TaNi2B2 (Cmc2_1) / r²SCAN / Drude plasma frequency 3.47 eV / Fermi velocity vF (rms) 3.03 ×10⁵ m/s / ρ·λ 13.4 ×10⁻¹⁶ Ω m² / plasma frequency along the direction where it is lowest 2.65 eV / highest plasma frequency ωp in any direction 4.44 eV / resistivity–mean free path product along the best axis 8.52 ×10⁻¹⁶ Ω m²
NbSiAs (P4/nmm) / r²SCAN / Drude plasma frequency 2.13 eV / Fermi velocity vF (rms) 4.13 ×10⁵ m/s / ρ·λ 49.5 ×10⁻¹⁶ Ω m² / plasma frequency along the direction where it is lowest 1.99 eV / highest plasma frequency ωp in any direction 2.19 eV / resistivity–mean free path product along the best axis 46.2 ×10⁻¹⁶ Ω m²
La4GaSe3 (Pm-3m) / r2SCAN+rVV10 / Drude plasma frequency 2.88 eV / Fermi velocity vF (rms) 5.92 ×10⁵ m/s / ρ·λ 36.3 ×10⁻¹⁶ Ω m²
Y3HfAl8 (P3m1) / r²SCAN / Drude plasma frequency 3.21 eV / Fermi velocity vF (rms) 4.06 ×10⁵ m/s / ρ·λ 20.9 ×10⁻¹⁶ Ω m² / plasma frequency along the direction where it is lowest 2.70 eV / highest plasma frequency ωp in any direction 3.44 eV / resistivity–mean free path product along the best axis 17.7 ×10⁻¹⁶ Ω m²
Y2IrPd (Fm-3m) / r²SCAN / Drude plasma frequency 5.58 eV / Fermi velocity vF (rms) 7.30 ×10⁵ m/s / ρ·λ 11.7 ×10⁻¹⁶ Ω m²
Au4Zn2Sn3 (C2/m) / r²SCAN / Drude plasma frequency 5.75 eV / Fermi velocity vF (rms) 8.81 ×10⁵ m/s / ρ·λ 13.8 ×10⁻¹⁶ Ω m² / plasma frequency along the direction where it is lowest 4.64 eV / highest plasma frequency ωp in any direction 6.49 eV / resistivity–mean free path product along the best axis 11.1 ×10⁻¹⁶ Ω m²
Sc5P3 (P6_3/mcm) / r²SCAN / Drude plasma frequency 2.41 eV / Fermi velocity vF (rms) 2.44 ×10⁵ m/s / ρ·λ 22.8 ×10⁻¹⁶ Ω m² / plasma frequency along the direction where it is lowest 2.09 eV / highest plasma frequency ωp in any direction 2.94 eV / resistivity–mean free path product along the best axis 16.6 ×10⁻¹⁶ Ω m²
Sr3ScZn4 (P4/mmm) / r²SCAN / Drude plasma frequency 3.65 eV / Fermi velocity vF (rms) 4.52 ×10⁵ m/s / ρ·λ 18.4 ×10⁻¹⁶ Ω m² / plasma frequency along the direction where it is lowest 1.68 eV / highest plasma frequency ωp in any direction 4.31 eV / resistivity–mean free path product along the best axis 13.5 ×10⁻¹⁶ Ω m²
La2PtAl3 (R-3m) / r²SCAN / Drude plasma frequency 4.13 eV / Fermi velocity vF (rms) 5.45 ×10⁵ m/s / ρ·λ 16.8 ×10⁻¹⁶ Ω m² / plasma frequency along the direction where it is lowest 3.96 eV / highest plasma frequency ωp in any direction 4.44 eV / resistivity–mean free path product along the best axis 14.7 ×10⁻¹⁶ Ω m²
MgRh2ZnGa2 (P-3m1) / r²SCAN / Drude plasma frequency 6.32 eV / Fermi velocity vF (rms) 8.11 ×10⁵ m/s / ρ·λ 10.1 ×10⁻¹⁶ Ω m² / plasma frequency along the direction where it is lowest 5.78 eV / highest plasma frequency ωp in any direction 6.58 eV / resistivity–mean free path product along the best axis 9.53 ×10⁻¹⁶ Ω m²
TaMoSe4 (P-6m2) / r2SCAN+rVV10 / Drude plasma frequency 1.67 eV / Fermi velocity vF (rms) 3.09 ×10⁵ m/s / ρ·λ 56.1 ×10⁻¹⁶ Ω m² / plasma frequency along the direction where it is lowest 0.48 eV / highest plasma frequency ωp in any direction 2.02 eV / resistivity–mean free path product along the best axis 38.7 ×10⁻¹⁶ Ω m²
Tl4As (P4/nbm) / r2SCAN+rVV10 / Drude plasma frequency 3.70 eV / Fermi velocity vF (rms) 6.46 ×10⁵ m/s / ρ·λ 25.0 ×10⁻¹⁶ Ω m² / plasma frequency along the direction where it is lowest 3.03 eV / highest plasma frequency ωp in any direction 4.00 eV / resistivity–mean free path product along the best axis 21.9 ×10⁻¹⁶ Ω m²
ZrTiZnAl (P4mm) / r²SCAN / Drude plasma frequency 3.81 eV / Fermi velocity vF (rms) 4.07 ×10⁵ m/s / ρ·λ 14.5 ×10⁻¹⁶ Ω m² / plasma frequency along the direction where it is lowest 2.47 eV / highest plasma frequency ωp in any direction 4.33 eV / resistivity–mean free path product along the best axis 11.5 ×10⁻¹⁶ Ω m²
K4UNp3S8 (R-3m) / r2SCAN+rVV10 / Drude plasma frequency 0.30 eV / Fermi velocity vF (rms) 1.73 ×10⁵ m/s / plasma frequency along the direction where it is lowest 0.17 eV / highest plasma frequency ωp in any direction 0.34 eV / resistivity–mean free path product along the best axis 851 ×10⁻¹⁶ Ω m² / spin polarization of the current 100 %
TaBSe (R-3m) / r2SCAN+rVV10 / Drude plasma frequency 2.90 eV / Fermi velocity vF (rms) 5.36 ×10⁵ m/s / ρ·λ 34.7 ×10⁻¹⁶ Ω m² / plasma frequency along the direction where it is lowest 0.59 eV / highest plasma frequency ωp in any direction 3.53 eV / resistivity–mean free path product along the best axis 23.6 ×10⁻¹⁶ Ω m²
La4AsTeSe2 (P2/m) / r2SCAN+rVV10 / Drude plasma frequency 3.47 eV / Fermi velocity vF (rms) 5.48 ×10⁵ m/s / ρ·λ 23.5 ×10⁻¹⁶ Ω m² / plasma frequency along the direction where it is lowest 3.05 eV / highest plasma frequency ωp in any direction 3.70 eV / resistivity–mean free path product along the best axis 21.3 ×10⁻¹⁶ Ω m²
DyAuIn (P-62m) / r²SCAN / Drude plasma frequency 3.35 eV / Fermi velocity vF (rms) 5.54 ×10⁵ m/s / ρ·λ 25.6 ×10⁻¹⁶ Ω m² / plasma frequency along the direction where it is lowest 1.70 eV / highest plasma frequency ωp in any direction 5.29 eV / resistivity–mean free path product along the best axis 11.0 ×10⁻¹⁶ Ω m²
La2Pd3Cu (Pmm2) / r²SCAN / Drude plasma frequency 3.47 eV / Fermi velocity vF (rms) 4.88 ×10⁵ m/s / ρ·λ 21.0 ×10⁻¹⁶ Ω m² / plasma frequency along the direction where it is lowest 3.18 eV / highest plasma frequency ωp in any direction 3.70 eV / resistivity–mean free path product along the best axis 18.1 ×10⁻¹⁶ Ω m²
VFeRu2 (Fm-3m) / r²SCAN / Drude plasma frequency 3.82 eV / Fermi velocity vF (rms) 4.99 ×10⁵ m/s / ρ·λ 18.0 ×10⁻¹⁶ Ω m² / spin polarization of the current -6 %
Nb2VPt (P4_2/mmc) / r²SCAN / Drude plasma frequency 2.68 eV / Fermi velocity vF (rms) 2.09 ×10⁵ m/s / ρ·λ 16.1 ×10⁻¹⁶ Ω m² / plasma frequency along the direction where it is lowest 2.43 eV / highest plasma frequency ωp in any direction 2.80 eV / resistivity–mean free path product along the best axis 15.0 ×10⁻¹⁶ Ω m²
BiNbNiSe3 (P21/m) / r²SCAN / Drude plasma frequency 2.41 eV / Fermi velocity vF (rms) 3.75 ×10⁵ m/s / ρ·λ 34.2 ×10⁻¹⁶ Ω m² / plasma frequency along the direction where it is lowest 1.72 eV / highest plasma frequency ωp in any direction 3.13 eV / resistivity–mean free path product along the best axis 22.2 ×10⁻¹⁶ Ω m²
TmNi2P2 (I4/mmm) / r²SCAN / Drude plasma frequency 4.22 eV / Fermi velocity vF (rms) 5.76 ×10⁵ m/s / ρ·λ 16.3 ×10⁻¹⁶ Ω m² / plasma frequency along the direction where it is lowest 4.03 eV / highest plasma frequency ωp in any direction 4.57 eV / resistivity–mean free path product along the best axis 13.8 ×10⁻¹⁶ Ω m²
MgTi5Zn6 (Immm) / r²SCAN / Drude plasma frequency 2.97 eV / Fermi velocity vF (rms) 3.62 ×10⁵ m/s / ρ·λ 21.2 ×10⁻¹⁶ Ω m² / plasma frequency along the direction where it is lowest 1.79 eV / highest plasma frequency ωp in any direction 4.17 eV / resistivity–mean free path product along the best axis 11.1 ×10⁻¹⁶ Ω m²
La4CoAu3 (P4/mmm) / r²SCAN / Drude plasma frequency 3.88 eV / Fermi velocity vF (rms) 4.18 ×10⁵ m/s / ρ·λ 15.1 ×10⁻¹⁶ Ω m² / plasma frequency along the direction where it is lowest 2.71 eV / highest plasma frequency ωp in any direction 4.35 eV / resistivity–mean free path product along the best axis 12.2 ×10⁻¹⁶ Ω m²